Simulation summary

| crystal | system | theory | remark | result |
|---|---|---|---|---|
| F-terminated Si(100)-(2×1) (one F per dimer atom) | etch step (*Si)2(*SiF)SiF + HF(g) → (*Si)2SiF2 + *SiHF (HF breaking the Si-Si dimer bond; biaxially strained by -2%), periodic slab with a lateral area of 1.14 nm² | HSE06-D3(BJ)//r2SCAN+rVV10 | its k-points omit Γ, so the gap may be too wide | calculated initial thin-slab band gap including surface states 1.87 eV; HOMO level of the slab before the etch step (E_vac = 0) -6.96 eV; E_LUMO (slab, before reaction, vs. vacuum) -5.09 eV; calculated transition-state bandgap of the thin slab with surface states 1.84 eV; calculated electronic gap of the thin slab model with surface-bound products, counting surface states 1.84 eV |
| α-cristobalite SiO₂(101) surface with 4.9 single silanol groups/nm² | reaction O-ZrCl3* + H → O-ZrCl2* + HCl (ligand's removal by a hydrogen atom; following O-H* + ZrCl4 → O-ZrCl3* + HCl; the grafted Zr is bonded to one O and one OH of the surface), periodic cell with a 1.63 nm² cross section | HSE06-D3(BJ)//r2SCAN+rVV10 | - | calculated band gap of the thin slab before the reaction step (surface states included) 5.75 eV; E_HOMO (slab, vs. vacuum, before reaction) -8.90 eV; pre-reaction slab LUMO (vs. vacuum) -3.15 eV; calculated transition-state bandgap of the thin slab with surface states included 2.33 eV; calculated thin-slab band gap with surface states for the product surface after any gaseous product has desorbed 2.52 eV; position of the slab's highest filled level on the vacuum scale following the reaction and release of any volatile product -4.94 eV |
| amorphous Si3N4 with 4.3 F and 4.3 NH per nm² | etch step (*N)3SiF + HCl(g) → (*N)2SiClF + *NH (HCl breaking the Si-N back bond), at the Si that starts bonded to F at 1.58, N at 1.73, N at 1.77 and N at 1.80 Å, whose 1.77 Å bond breaks, 1.16 nm² cell | HSE06-D3(BJ)//r2SCAN+rVV10 | one patch of a glass that a learned potential made; one site of one small amorphous model; the surface is metastable, as it has a lower form | calculated initial thin-slab band gap including surface states 4.96 eV; HOMO level of the slab before the etch step (E_vac = 0) -6.93 eV; E_LUMO (slab, before reaction, vs. vacuum) -1.96 eV |